Calculated properties

Q: What does PBEsol at r2SCAN's lattice give for a vacancy of O next to interstitial H in ZrSiO4 in I41/amd (charge -2, C1 symmetry)?
A: The length of the shortest H–Zr bond at the defect center in a supercell of 96 lattice sites with single-k-point sampling is 1.896 angstrom.